RPBE//r2SCAN+rVV10 predicts that the etch step *MoBr + *Br → MoBr2(g) (the Mo is an adatom, and takes Br from the terrace) on Mo(110) with 3.6 Br/nm² on the terrace (surface area of 1.12 nm² per cell) (remark: not checked against measurements) has a reaction energy (to the adsorbed products, before desorption) of -0.22 eV. harmonic transition-state theory on r2SCAN+rVV10//rev-vdW-DF2 gives the reaction Ti(N(CH3)2)2(CH3)Cl* → Ti(N(CH3)2)2Cl* + CH3* on Al-terminated γ-TiAl(110) (remark: the same calculation in rev-vdW-DF2 missed its lab check on barriers; the slab's lower magnetic state isn't used) a log10 of the forward rate constant in s⁻¹ (200 °C) of 6.8, a log10 of the forward rate constant in s⁻¹ (300 °C) of 8.0, a log10 of the forward rate constant in s⁻¹ (400 °C) of 8.8 and a log10 of the backward rate constant in s⁻¹ (300 °C, per site at unit coverages) of 5.5. r²SCAN predicts that an extra Na atom in hydrogenated amorphous silicon carbide (SiC:H) with 42% H (charge +1, mean over cells) (remark: not checked against measurements; the glass is a bond-switching model) has a barrier to migrate 10 Å from its lowest site of 0.75 eV. r2SCAN + Boltzmann transport with a constant mean free path predicts that CaGa2Al2 [I4/mmm, #139] (r²SCAN geometry) (remark: not checked against measurements) has a transverse orbital magnetoresistance Δρ/ρ (averaged over three axes, with field times mean free path at 100 T nm) of 4.0 %, a transverse orbital magnetoresistance Δρ/ρ (averaged over three axes, with field times mean free path at 1000 T nm) of 71 %, a longitudinal orbital magnetoresistance Δρ/ρ (averaged over three axes, with field times mean free path at 100 T nm) of 2.1 % and a longitudinal orbital magnetoresistance Δρ/ρ (averaged over three axes, with field times mean free path at 1000 T nm) of 23 %.